First-principles data

1. Zn2SSe [Pm], neutral missing Zn atom (V(Zn)) (site 2 of 6), 24-atom cell: r²SCAN average outward relaxation of the first-neighbor shell around the defect -0.023 Å, max. displacement of host atoms 0.090 Å
2. Al2S2ClBr [Cm], neutral missing Br atom (V(Br)), 36-atom cell: HSE06+D3 average outward relaxation of the first-neighbor shell around the defect -0.081 Å, max. displacement of host atoms 0.175 Å
3. B6N5P [Pmm2], neutral missing B atom (V(B)) (site 2 of 4), 48-atom cell: r²SCAN average outward relaxation of the first-neighbor shell around the defect 0.224 Å, max. displacement of host atoms 0.323 Å
4. Sr3Ca2Sb3 [P63/mcm], neutral antisite Sr on the Ca sublattice (Sr(Ca)), 32-atom cell: r²SCAN average outward relaxation of the first-neighbor shell around the defect 0.032 Å, max. displacement of host atoms 0.050 Å
5. HfSn4S6Se4 [P3m1], neutral missing S atom (V(S)) (site 4 of 6), 45-atom cell: r2SCAN+D3(BJ) average outward relaxation of the first-neighbor shell around the defect 0.064 Å, max. displacement of host atoms 0.625 Å
6. HgZn2SSe2 [P3m1], neutral antisite S on the Se sublattice (S(Se)) (next to 3 Hg and 1 Zn), 24-atom cell: HSE06 average outward relaxation of the first-neighbor shell around the defect -0.079 Å, max. displacement of host atoms 0.108 Å
7. Ba3Fe2InO9 [P-3m1], neutral missing Fe atom (V(Fe)), 30-atom cell: r²SCAN average outward relaxation of the first-neighbor shell around the defect 0.244 Å, max. displacement of host atoms 0.292 Å
8. Na2YTlBr6 [R3], neutral antisite Y on the Na sublattice (Y(Na)) (site 2 of 2), 40-atom cell: r²SCAN average outward relaxation of the first-neighbor shell around the defect -0.094 Å, max. displacement of host atoms 0.256 Å